DFT results

NaCaLuH6 (P-6), +1.6% biaxial strain in the (11-20) plane by HSE06 => computed energy band gap 4.15 eV
FeNi9Cu2 (P4/mmm, No. 123), uniaxial strain ε = +2.4% along [001] by LAK => computed energy band gap 0.00 eV
Rh4LiGaGe2 (P4/mmm, No. 123) by vdW-DF3-opt2 => computed energy band gap 0.00 eV
NiSbSn (R-3m), -0.5% biaxial strain in the (0001) plane by PBEsol+DMFT => computed energy band gap 0.00 eV